Simulation summary

According to rev-vdW-DF2, the Rh2Si(001) surface in Pnma, #62 (outer planes as cut: Rh/Si/Rh/Rh at depths of 0.0/0.7/0.9/2.0 Å, axes: 5.5 × 3.9 × 7.4 Å) (remark: not checked against measurements) has an E_vac − E_F of 4.9 eV. At the r²SCAN+rVV10//rev-vdW-DF2 level, the Mo5Si3(110) surface in I4/mcm, #140 (outer planes as cut: Mo2/Si/Mo2/Mo2Si2 at depths of 0.0/0.1/1.0/2.4 Å, axes: 9.7 × 9.7 × 4.9 Å) (remark: not checked against measurements) shows an E_vac − E_F of 4.6 eV.